First-principles data

| compound | space group | system | functional | remark | VBM depth below vacuum [eV] |
|---|---|---|---|---|---|
| MgSiO3 (magnesium metasilicate) | - | (100)-oriented slab, about 10 Å thick (on the ordered crystal's own axes) | revTPSS | - | 6.49 |
| GaAlP2 | P3m1 | (11-20) surface, 7.8 Å film | DFT (LDA) | - | 5.85 |
| MgPbO2 | P4mm | 2D sheet, 2 layers | DFT (LDA) | doubtful | 4.26 |
| Hf2ZrS6 | C2/m | 2D sheet, 2 layers | PBE+D3(BJ) | - | 6.34 |